PET-OMAD-S (machine-learned potential) predicts that Ca1 Cu4 P2 (R-3m, #166) (biaxial ε<sub>∥</sub> = -0.5%, (0001) plane) has a frequency of the lowest Γ-point optical mode (negative values denote imaginary frequencies) of 89.15 cm^-1.